Simulation summary

Pca2₁ HfO$_{2}$ with 6.25% La on cation sites, compensated by vacancies on 1.56% of O sites, (001) epitaxial film, biaxial strain of -2%, alloy modelled by one Hf$_{30}$La$_{2}$O$_{63}$ SQS, spatially uniform switching by oxygen transit through the metal planes, via Pbcm
functional: LDA
remark: the same calculation in r2SCAN+rVV10 missed its lab check; real films switch at far lower fields
intrinsic coercive field from the maximum slope of the switching path, forward: 20.4 MV/cm
intrinsic switching field from the maximum slope of the energy path, backward: 19.4 MV/cm

AlCl3 + HBr → AlBrCl2 + HCl (gas-phase protonolysis)
functional: ωB97M-V//ωB97X-D3(BJ)
Eckart tunnelling factor κ at 100 °C for the highest TS: 1
Eckart tunnelling factor κ at 200 °C for the highest TS: 1
Eckart tunnelling factor κ at 300 °C for the highest TS: 1
Eckart tunnelling factor κ at 400 °C for the highest TS: 1

5-fold site on the GaF$_{3}$(01$\bar{1}$2) surface, ligand transfer F* + HI → I* + HF, which hands I to a top Ga atom (originally bonded to 5 F), periodic surface cell, 2.01 nm² in area
functional: ωB97M-V//r²SCAN+rVV10
remark: not checked against measurements; the product has a lower form
overall reaction energy, separated reactants to separated products: 0.52 eV
desorption energy of the gaseous reaction product: 0.72 eV

aluminum (Al) (No. 225), substitutional V (Al site) at the 1/2⟨110⟩ dislocation of 60° character, dislocation with b = 1/2⟨110⟩ lying along ⟨110⟩ in the (111) slip plane, defect–image distance 8.5 Å along the line
functional: RPBE on PBEsol geometries
remark: the same calculation in r2SCAN missed its lab check
dislocation binding energy E$_{b}$ (E$_{b}$ > 0 means attraction): 0.03 eV